Computed values

When BaPo [Fm-3m] is calculated with r²SCAN, the modulus of rigidity is 16 GPa and the Young's modulus of elasticity is 41 GPa. When a (100)-oriented orthorhombic intermetallic Rb2Au5In3 surface [Ibam] is calculated with r²SCAN, the work function is 2.15 eV. We ran r²SCANh on tetragonal calcium zinc oxide (Ca4ZnO5) [I4] and found that its heat of formation is -2.84 eV/atom. When antiperovskite Rb3AuO [Pm-3m] is calculated with HSE06, the theoretical band-gap energy is 1.03 eV.